Calculated properties

When Ca3GaN3 (Cmcm) is calculated with r2SCAN, the root-mean-square displacement of nitrogen atoms along a at 298 K is 0.085 Å, the N rms displacement from equilibrium along b, ⟨u_b²⟩^(1/2), at 298 K is 0.087 Å and the root mean square atomic displacement (N, ∥ c, 298 K) is 0.090 Å.